r²SCAN, quasi-harmonic to first order gives orthorhombic Al5Au3Mg (Imm2) a r2SCAN-calculated average linear thermal expansivity at room temperature of 11.4 10⁻⁶/K, a mean linear CTE (300–1000 K, r2SCAN) of 12.2 10⁻⁶/K, a thermodynamic Gruneisen parameter γ_th at room temperature from the r2SCAN meta-GGA of 1.71 and a (∂P/∂T)_V at room temperature (r2SCAN) of 3.52 MPa/K.
r²SCAN, quasi-harmonic to first order predicts that K2NiF4-type Ba2O4Zr has a r2SCAN-calculated average linear thermal expansivity at room temperature of 9.9 10⁻⁶/K, a mean linear CTE (300–1000 K, r2SCAN) of 10.8 10⁻⁶/K, a thermodynamic Gruneisen parameter γ_th at room temperature from the r2SCAN meta-GGA of 1.62, a (∂P/∂T)_V at room temperature (r2SCAN) of 3.40 MPa/K, a linear thermal expansion coefficient along the a axis at room temperature (r2SCAN) of 9.0 10⁻⁶/K and a linear thermal expansion coefficient along the b axis at room temperature (r2SCAN) of 9.0 10⁻⁶/K.
r²SCAN, quasi-harmonic to first order gives tetragonal AgAl2CuS4 (I-4) a r2SCAN-calculated average linear thermal expansivity at room temperature of 8.0 10⁻⁶/K, a mean linear CTE (300–1000 K, r2SCAN) of 9.0 10⁻⁶/K, a thermodynamic Gruneisen parameter γ_th at room temperature from the r2SCAN meta-GGA of 1.02, a (∂P/∂T)_V at room temperature (r2SCAN) of 1.86 MPa/K, a linear thermal expansion coefficient along the a axis at room temperature (r2SCAN) of 11.9 10⁻⁶/K and a linear thermal expansion coefficient along the b axis at room temperature (r2SCAN) of 11.9 10⁻⁶/K.
r²SCAN, quasi-harmonic to first order gives Rh4SbTe3 (P63/mmc) a r2SCAN-calculated average linear thermal expansivity at room temperature of 12.6 10⁻⁶/K, a mean linear CTE (300–1000 K, r2SCAN) of 13.0 10⁻⁶/K, a thermodynamic Gruneisen parameter γ_th at room temperature from the r2SCAN meta-GGA of 2.49 and a (∂P/∂T)_V at room temperature (r2SCAN) of 5.12 MPa/K.